First-principles data

Compound	Space group	System	Functional	Volume [Å³ per atom]
LuNi4InSi	F-43m	-	DFT (r2SCAN)	17.1
TaSe4	C2/m	-	r²SCAN+rVV10	25.2
orthorhombic TlAuTe2 (thallium gold telluride)	#63	NSP calculation	r²SCAN+rVV10	31.1
hexagonal VCoB (vanadium cobalt boride)	#189	-	DFT-PBE	9.5